Computed values

With WC, we obtain for SnSi7Ge2 (Cm, #8) (remark: doubtful: it includes the strain energy of another functional's geometry) a SnGe9–SnSi9 mixing energy (Imm2 endmembers as reference) of 13.82 meV/atom.